Simulation summary

Formula	Case	Theory	Remark	Accepting-mode phonon energy ħΩ for charge state +2, along the +2/+1 configuration coordinate [meV]	Franck–Condon energy EFC in final charge state +1, from the ground-state geometry of initial charge state +2 [eV]	S (q = +1, from the q = +2 geometry)	Accepting-mode phonon energy ħΩ for charge state +1, along the +2/+1 configuration coordinate [meV]	Photoluminescence linewidth at 0 K for recombination of a conduction-band electron with the defect in charge state +2 [eV]
monoclinic Ga2O3	N interstitial defect, M_tot = 1 μ_B at q = +2, M_tot = 2 μ_B at q = +1, metastable state at q = +2	r2SCAN	such values missed their lab check	22	1.47	54	23	0.47